DFT results

Formula, Symmetry, Functional, Remark, Excess enthalpy over a mechanical mixture of P1 AlClBr2 and P1 AlClI2 [meV per atom]
Al2Cl2I3Br, P1, PBEsol+D3, doubtful: it includes the strain energy of another functional's geometry, 8.960